Formula  Theory  Zero-spin state above the triplet [eV]
NV⁻ center in 3C-SiC with three Sn cap atoms under (−2, −2, +2)% strain  r²SCAN with broken-symmetry determinants  0.19